Simulation summary

mercuric sulfate [F-43m, #216] was studied in AM05, where its hole conductivity effective mass (directional harmonic mean) equals 6.491 m_e.